First-principles data

Formula, Space group, Case, Method, Remark, Result
CClBr⁺ formation from gas-phase CFClBr (e⁻ + CFClBr → CClBr⁺ + F + 2e⁻), -, -, B2GP-PLYP-D3(BJ)//ωB97X-D3(BJ), not checked against measurements, thermochemical threshold E_th(0 K) 13.04 eV
bare (0001)-oriented cobalt surface, -, "Cl atom (in Cl2Si; bonded to Si; one of 2 alike) of reacted SiH2Cl2 (split into Cl2Si (on Co) and 2 × H (on Co)), 1.19 nm⁻² coverage", RPBE ΔSCF on r2SCAN+rVV10 geometries, not checked against measurements; other products may be lower, Cl 2p3/2 core-electron binding energy shift (ΔCEBE) relative to Cl bound to Si in an isolated SiH2Cl2 molecule once the adsorbate-free substrate's work function is added -2.58 eV
a-InGaZnO (In:Ga:Zn = 1:1:2), -, "O atom (bonded to 1 In, 1 Ga and 1 Zn; 3.50 Å from the defect) at an O vacancy (charge +2; the missing O was bonded to 2 In and 2 Zn; nearest metals Zn at 2.1 Å, In at 2.1 Å, In at 2.5 Å, Zn at 2.7 Å and Zn at 3.3 Å)", LAK on r2SCAN geometries, such values missed their lab check; a learned potential made the glass, ¹⁷O quadrupole coupling constant (C_Q) 4.57 MHz
"SrTiO3 (perovskite, 4 f.u.) with Sc-for-Ti substitution (×1) and interstitial H (×1)", -, "stress-free P1 cell, most stable ordering found, pseudocubic frame with a ≤ b ≤ c", r2SCAN+rVV10, "this method missed its lab check; the cell is polar, so this may be a frozen ferroelectric's response; omits the quantum motion that keeps real SrTiO3 non-polar", wavenumber of the soft transverse optical phonon polarised along a 112 cm⁻¹; polar soft-mode frequency ω_SM along b 68 cm⁻¹; soft-mode frequency ω_s in the c direction 190 cm⁻¹; soft-mode dielectric strength normalised to the sum over all polar phonons (E ∥ a) 0.12; soft-mode share of the b-axis lattice permittivity 0.92; ratio of the soft-mode dielectric strength to the ionic permittivity along c 0.23
bixbyite In2O3, Ia-3, "defect pair of a magnesium-on-indium substitution and a vacancy on the oxygen sublattice, charge +2, spin 1/2, on the In site with 6 O at a mean 2.19 Å, about C1 symmetry, nucleus: Mg with 5 O at 1.99 to 2.10 Å, part of the defect, 2.03 Å from the atom with the most spin", HSE06, -, ²⁵Mg quadrupolar coupling constant C_Q 12.2 MHz; quadrupole asymmetry parameter 0.28; spin-up minus spin-down electron count in the atom's Voronoi cell -0.010 electrons; atomic s spin population ρ_s (PAW sphere) -0.002 electrons; spin-up minus spin-down p occupation in the atom's PAW sphere -0.002 electrons; d-orbital spin population in the atom's PAW sphere -0.001 electrons
reaction GaH(NH2)(g) + e⁻ → Ga(NH2)(g) + H⁻(g), -, -, PBE0-D3(BJ)//ωB97X-D3(BJ), not checked against measurements, thermochemical threshold E_th(0 K) 0.72 eV
"W (110), bare", -, "reaction [S]* + SiH2(NEt2)2 → NEt2* + [S]SiH2(NEt2) (SiH2(NEt2)2 = bis(diethylamino)silane) at a full inhibitor layer of butanethiol (bound by BuSH → C4H9* + S* + ½ H2; 2.7 per nm²), cell footprint 1.48 nm², gas pressure set to 10 Pa", transition-state theory on optB88-vdW//r2SCAN+rVV10, "not checked against measurements; from a constrained structure, not a true saddle; with estimated vibrations", "log10 k_fwd (k_fwd in s⁻¹, adsorbed reactant) at 250 °C -16.9"
reaction CHCHC* → C2H2* + C* on Ni/Si-terminated NiSi(010) (axes b < a < c), -, -, r2SCAN+rVV10//rev-vdW-DF2, not checked against measurements, reaction energy for separately adsorbed reactants and products 0.36 eV
bare monoclinic ZrO2(-111), -, "O atom (bonded to Mo, and to Zr of the surface) of intact adsorbed MoO2Cl2, coverage 0.75 per nm²", HSE06 ΔSCF on r2SCAN+rVV10 geometries, "its lab check passed, but had no case like this; at best metastable, as a reacted form is lower", "O 1s binding energy (referenced to the vacuum level of the adsorbate-free surface, calibrated to one measured line) 535.81 eV; O 1s chemical shift referenced to the substrate's own O 1s line 0.63 eV"
reaction Mo(CH2CHCHCH2)* + O* → Mo* + CH2CHCH(CH2)O* on Mo(110), -, -, harmonic transition-state theory on RPBE//rev-vdW-DF2, "the path may rise further; a much lower path may exist; only an estimate, as no saddle converged", "log10 of the forward rate constant in s⁻¹ at 200 °C, per site at unit coverages -19.0; log10 of the forward rate constant in s⁻¹ at 300 °C, per site at unit coverages -13.4; log10 of the forward rate constant in s⁻¹ at 400 °C, per site at unit coverages -9.5; log10 of the reverse rate constant in s⁻¹ at 300 °C, per site at unit coverages 4.0"
zinc oxide (ZnO), P63mc, "Li_i at the (11-20) prismatic stacking fault (PSF), 1/2[1-101] translation, in the +1 charge state", r2SCAN, -, "Bader charge of Li at the lowest-energy site in the fault 0.90 e; nearest-neighbour distance of Li at the lowest-energy site in the fault 1.937 Å; net atomic charge of Li from Bader analysis, far from the fault 0.88 e; d_NN(Li) far from the fault 1.916 Å"
gas-phase reaction ZnI2 + H2O → ZnI(OH) + HI, -, -, ωB97M-V//PBE0-D3(BJ), not checked against measurements, enthalpy of reaction at 298 K 110.1 kJ/mol; ΔG_r at 298 K and 1 bar 105 kJ/mol; ΔG_r at 500 K and 1 bar 101 kJ/mol; ΔG_r at 700 K and 1 bar 96 kJ/mol
O vacancy holding one H in amorphous In-Ga oxide (In:Ga = 1:1), -, "N = 5 sites, environment 3 In + 1 Ga, mean", HSE06, a learned potential made the glass; not checked against measurements, "reaction energy per H atom for vacancy filling by H2 gas (negative if favourable), vacancy charge 0 empty and +1 filled, E_F at the conduction band minimum -0.40 eV; reaction energy per H atom for vacancy filling by H2 gas (negative if favourable), vacancy charge +2 empty and +1 filled, E_F at the conduction band minimum -0.47 eV"
gaseous Ta(iPr)Cl4, -, name: tetrachloro(isopropyl)tantalum, ωB97M-V//ωB97X-D3(BJ), -, C 2p weight in the hole orbital created by vertical ionization 48 %; Ta 5d weight in the hole orbital created by vertical ionization 18 %; H 1s weight in the hole orbital created by vertical ionization 14 %; Cl 3p weight in the hole orbital created by vertical ionization 13 %; √⟨r²⟩ of the orbital emptied upon vertical ionization 2.0 Å
gaseous AsH2(OEt), -, name: ethoxyarsine, ωB97M-V//ωB97X-D3(BJ), the ion is at best metastable, As 4p character of the added electron's orbital in the geometry-optimised anion 67 %; O 2p character of the added electron's orbital in the geometry-optimised anion 18 %; added-electron orbital character not attributable to occupied free-atom shells (geometry-optimized anion) 8 %; RMS radius of the excess-electron orbital in the relaxed anion 2.2 Å
SiC, F-43m, "Ge_C at the ISF on the (111) plane, charge state 0, relative to its bulk site", r2SCAN (VASP), not checked against measurements, "E_site (hexagonal stacking, 0.3 Å from the fault midplane toward the anion face) -0.035 eV; site energy ΔE in a hexagonal (h) stacking environment, 2.2 Å from the centre of the planar defect towards the cation-terminated face -0.019 eV; segregation energy E_seg (negative if favorable) in locally cubic stacking, 2.8 Å from the fault center on the anion-face side -0.017 eV; E_seg (cubic stacking, 4.7 Å from the fault midplane toward the cation face) 0.003 eV; E_seg (cubic stacking, 12.3 Å from the fault midplane toward the cation face) 0.000 eV"
ordered Sc0.125Al0.875N, Cm, "antimony-on-aluminum substitution, alloy with ordered site occupancy, 2a crystallographic site with 4 adjacent nitrogen atoms, 1.91 Å away on average", r2SCAN with HSE06 band edges, a charge may not be stable, "ZPL (h⁺ capture at q = +1) 2.92 eV; reorganisation energy λ for hole capture by a centre of charge +1 1.03 eV; mean phonon energy E_ph for capture of a hole by the +1 charge state 64 meV; lower bound on the Huang–Rhys factor S for hole capture in charge state +1 16.1; ΔE_b (classical, nonradiative hole capture, q = +1) 0.87 eV; PL FWHM (300 K, hole capture, initial charge +1) 0.66 eV"
"intermediate in the aqueous cleavage of the Si-C bond of Si(OH)3-CH2OH (a cluster model of a low-k film, as made or after a plasma) by HF2⁻", -, "3 further explicit waters, etchant at 1 mol/L, associative path; at this point: adduct", B3LYP-D4/C-PCM, -, "Si–C distance to the leaving group 1.898 Å; length of the new Si-F bond 1.779 Å; ∠(new bond, bond to LG) 90 degrees"
the gas-phase dissociation CHF2CF2CH2F → CHF2CF2CH2 + F, -, "parent molecule: 1,1,2,2,3-pentafluoropropane", r2SCAN-D4//ωB97X-D3(BJ), not checked against measurements, bond dissociation energy D_0 4.49 eV
gallium nitride (GaN), -, "manganese-on-gallium substitution, 1×10^20 uncharged defects per cm³, each with 4 unpaired electrons", r2SCAN + T-matrix and Boltzmann transport, this method missed its lab check; leaves out scattering by the defect's spin or reorientation, "avg. phonon-defect scattering rate (ΔIFC only, f = 1 THz) 0.23 ns⁻¹; avg. phonon-defect scattering rate (ΔIFC only, f = 1.5 THz) 1.3 ns⁻¹; avg. phonon-defect scattering rate (ΔIFC only, f = 2 THz) 4.4 ns⁻¹; avg. phonon-defect scattering rate (ΔIFC only, f = 3 THz) 45 ns⁻¹; avg. phonon-defect scattering rate (ΔIFC only, f = 4 THz) 48 ns⁻¹; avg. phonon-defect scattering rate (ΔIFC only, f = 6 THz) 30 ns⁻¹"
Mo(C6H6)2 crystal, -, "molecular crystal, space group Pa-3, 4 formula units per primitive cell, hypothetical packing copied from the Cr analogue", rev-vdW-DF2, the crystal wasn't fully relaxed, density 1.881 g/cm³; lattice constant 9.62 Å; Γ-point frequency of the lowest optical branch 41 cm⁻¹
N on O's site in amorphous InGaZnO4 (cooled at 270 K/ps), -, "at an O site originally bonded to Ga at 1.83 Å, Zn at 2.02 Å, In at 2.14 Å, In at 2.21 Å", r2SCAN, "a learned potential made the glass; not checked against measurements, and a related check on crystals missed; a single hole may be bound too weakly; one site in one model", transition level ε(+/0) measured down from the CBM 1.25 eV; transition level ε(0/-) measured down from the CBM 0.79 eV; transition level ε(+/0) measured from the VBM 0.26 eV; transition level ε(0/-) measured from the VBM 0.73 eV
decomposition of surface-bound CF4 to surface-bound CF3 and fluorine adatom on Ir(211), -, -, optB88-vdW//rev-vdW-DF2, not checked against measurements, reaction energy for separately adsorbed reactants and products -0.99 eV
gas-phase reaction Hf(iPr)(OMe)3 → HfH(OMe)3 + propene, -, -, transition-state theory on r2SCAN-D4//PBE0-D3(BJ), not checked against measurements, log10 k∞ (s⁻¹) at 200 °C -2.7; log10 k∞ (s⁻¹) at 300 °C 0.0; log10 k∞ (s⁻¹) at 400 °C 1.9